Simulation summary

Calculations on O_i at the 180° domain wall on (100) in o-phase HfO2 (space group 29, Pca2₁) (with the tetragonal pattern reversed and the polar layers in register, charge -2, defect at (0, 0, 0.5) of the non-polar parent's cell, one defect per 51 Å² of wall) with HSE06 on r²SCAN+rVV10 geometries (remark: not checked against measurements; the interstitial leaves its cage as the wall passes; the defect changes its form as the wall passes; uncorrected for its images' field, which can attract the wall) yield a size of its energy difference between the two domains of 0.002 eV.